First-principles data

crystal	symmetry	case	theory	remark	result
the gas-phase protolysis InF3 + PH3 → In(PH2)F2 + HF	-	-	transition-state theory with Eckart tunneling on ωB97M-V//ωB97X-D3(BJ)	this method missed its lab check on rates	log10 of the high-pressure-limit rate constant (cm³ molecule⁻¹ s⁻¹) at 100 °C -14.9; log10 of the high-pressure-limit rate constant (cm³ molecule⁻¹ s⁻¹) at 200 °C -14.6; log10 of the high-pressure-limit rate constant (cm³ molecule⁻¹ s⁻¹) at 300 °C -14.3; log10 of the high-pressure-limit rate constant (cm³ molecule⁻¹ s⁻¹) at 400 °C -14.1
titanium monosilicide	Pnma	(1 0 0) surface plane, FeB-type, b < c < a setting, slab thickness 19.5 Å, 1×1 cell relaxation, interplanar spacing at the cut 0.96 Å, Ti on both outer faces, Si atom lying 0.33 Å under the outermost atom	DFT (r2SCAN)	r2SCAN probably overstates the clean faces' magnetism	atomic displacement along the outward surface normal from the bulk-truncated position 0.18 Å; in-plane shift Δr_∥ from the bulk lattice site 0.10 Å; net Bader charge -0.81 e; minimum Si-Si distance 2.364 Å